Calculated properties

Compound & Space group & Case & Theory & Result \\
\hline
tetragonal potassium lithium copper oxide KLi2CuO2 & I4mm, #107 & - & PBEsol & a-axis length 3.835 angstrom; length of lattice vector c 10.58 angstrom; ρ 3.171 g/cm³; mean nearest-neighbour (NN) spacing 1.999 angstrom \\
hexagonal K3Cl2I & P-6m2, #187 & P = 4 GPa & r2SCAN & hole conductivity effective mass (directional harmonic mean) 0.863 m₀ \\
monoclinic In3CuSn intermetallic & Cm, #8 & - & LDA & density of states within about 0.2 eV of the Fermi energy 0.418 states/eV per atom \\
tungsten vanadium sulfide WVS4 & - & two-dimensional crystal, in the WMoS4 lattice & PBE & mean nearest-neighbour (NN) spacing 2.372 angstrom; height difference Δz between the highest and lowest atoms 3.053 angstrom; ⟨d⟩ from the V site to its 6 NNs 2.366 angstrom \\
orthorhombic strontium lanthanum chromium oxide SrLaCrO4 & P2_12_12_1, #19 & - & PBE+U & a-axis length 5.802 angstrom; cell length b 6.925 angstrom; length of lattice vector c 10.18 angstrom \\
Y2O2Te & I4/mmm & -1% biaxial strain in the (001) plane & PBEsol & average volume per atom 18.4 Å^3/atom \\
cubic zirconium titanium nitride ZrTi3N4 & Pm-3m, #221 & - & vdW-DF-C09 & enthalpy of formation -2.23 eV per atom \\
monoclinic gallium aluminum arsenide GaAl7As8 & C2/m, #12 & under uniaxial strain of -0.75% in the [100] direction & PBEsol & a-axis length 11.81 angstrom; cell length b 7.530 angstrom; length of lattice vector c 6.521 angstrom; ρ 4.914 g/cm³; mean nearest-neighbour (NN) spacing 2.618 angstrom; minimum first-shell distance around Al 2.609 angstrom \\